Computed values

[r2SCAN] V_O defect in amorphous In-Ga-Zn oxide, In/Ga/Zn = 1/2/1, 171-atom supercell, sample 8 (remark: a learned potential made the glass; not checked against measurements; corrected for the glass's own relaxation): migration energy for long-range transport measured from the global-minimum site, charge state +2 = 1.30 eV
[HSE06] V_O defect in amorphous InGaZnO₄ generated with a cooling rate of 270 K/ps, 168-atom supercell, sample 3 (remark: a learned potential made the glass; not checked against measurements; corrected for the glass's own relaxation): migration energy for long-range transport measured from the global-minimum site, charge state +2 = 1.35 eV
[HSE06 (relaxed in HSE06)] interstitial hydrogen in amorphous indium gallium oxide (In:Ga = 1:1), 180-atom supercell, sample 5 (remark: a learned potential made the glass; the activation energy is too high, to judge by measurements): migration energy for long-range transport measured from the global-minimum site, charge state +1 = 1.46 eV
[HSE06] interstitial H in amorphous In-Ga-Zn oxide (In:Ga:Zn = 4:2:3), 168-atom sample no. 4 (remark: a learned potential made the glass; the activation energy is too high, to judge by measurements): migration energy for long-range transport measured from the global-minimum site, charge state +1 = 1.74 eV
[r2SCAN] interstitial hydrogen in amorphous indium zinc oxide (In:Zn = 2:1), 168-atom supercell, sample 7 (remark: a learned potential made the glass; the activation energy is too high, to judge by measurements): migration energy for long-range transport measured from the global-minimum site, charge state +1 = 1.35 eV
[HISS] V_O defect in amorphous In-Ga-Zn oxide, In/Ga/Zn = 3/1/1, 168-atom supercell, sample 7 (remark: a learned potential made the glass; not checked against measurements; corrected for the glass's own relaxation): migration energy for long-range transport measured from the global-minimum site, charge state +2 = 1.11 eV
[HISS] an O vacancy in amorphous In-Ga oxide (In:Ga = 1:5), 180-atom sample no. 5 (remark: a learned potential made the glass; not checked against measurements): migration energy for long-range transport measured from the global-minimum site, charge state +2 = 1.76 eV
[HSE06 (relaxed in HSE06)] interstitial hydrogen in amorphous gallium zinc oxide (Ga:Zn = 2:1), 168-atom supercell, sample 6 (remark: a learned potential made the glass; the activation energy is too high, to judge by measurements; the highest saddle's energy is only estimated): migration energy for long-range transport measured from the global-minimum site, charge state +1 = 1.39 eV
[HSE06 (relaxed in HSE06)] V_O defect in amorphous In-Zn oxide, In/Zn = 1/5, 150-atom supercell, sample 5 (remark: a learned potential made the glass; not checked against measurements; the highest saddle's energy is only estimated): migration energy for long-range transport measured from the global-minimum site, charge state +2 = 1.46 eV
[HSE06] interstitial H in a non-crystalline In-Ga-Zn mixed oxide (In:Ga:Zn = 1:3:6 by moles of metal), 154-atom supercell, sample 7 (remark: a learned potential made the glass; the activation energy is too high, to judge by measurements): migration energy for long-range transport measured from the global-minimum site, charge state +1 = 1.20 eV
[DD-PBE0] an O vacancy in amorphous In-Ga-Zn oxide (In:Ga:Zn = 1:1:4), 156-atom sample no. 4 (remark: a learned potential made the glass; not checked against measurements): migration energy for long-range transport measured from the global-minimum site, charge state +2 = 1.66 eV
[DD-PBE0] interstitial H in amorphous In-Ga-Zn oxide (In:Ga:Zn = 3:2:1), 174-atom sample no. 6 (remark: a learned potential made the glass; the activation energy is too high, to judge by measurements): migration energy for long-range transport measured from the global-minimum site, charge state +1 = 1.42 eV
[HSE06 (relaxed in HSE06)] V_O defect in amorphous In-Ga-Zn oxide, In/Ga/Zn = 3/1/2, 168-atom supercell, sample 1 (remark: a learned potential made the glass; not checked against measurements; corrected for the glass's own relaxation): migration energy for long-range transport measured from the global-minimum site, charge state +2 = 1.35 eV
[HSE06] interstitial H in a non-crystalline In-Ga-Zn mixed oxide (In:Ga:Zn = 10:1:1 by moles of metal), 177-atom supercell, sample 6 (remark: a learned potential made the glass; the activation energy is too high, to judge by measurements): migration energy for long-range transport measured from the global-minimum site, charge state +1 = 1.45 eV
[DD-PBE0] interstitial H in amorphous In-Ga oxide (In:Ga = 3:1), 180-atom sample no. 8 (remark: a learned potential made the glass; the activation energy is too high, to judge by measurements): migration energy for long-range transport measured from the global-minimum site, charge state +1 = 1.48 eV
[HSE06 (relaxed in HSE06)] interstitial H in amorphous Ga2O3, 180-atom sample no. 4 (remark: a learned potential made the glass; the activation energy is too high, to judge by measurements): migration energy for long-range transport measured from the global-minimum site, charge state +1 = 1.30 eV